[PBEsol ΔSCF on r²SCAN+rVV10 geometries] low-cristobalite SiO2 (101) facet terminated by single silanols at 4.9/nm², Te atom (in C5H14OSbSiTe; bonded to Si and Sb) of the adsorbed product of the step O-Sb(OEt)2* + Te(SiMe3)2 → O-Sb(OEt)(Te(SiMe3))* + SiMe3(OEt) (earlier: Sb(OEt)3 binds at O-H and loses OEt as EtOH), at a coverage of 0.61/nm² (remark: its lab check passed, but had no case like this; its calibration, in a metal, may not carry over; the product may have lower forms; less sure, as electrons probably drifted into a level that the hole pulls down): core-level Te 3d5/2 binding energy (from the vacuum level of the adsorbate-free surface, calibrated to one measured line) = 578.42 eV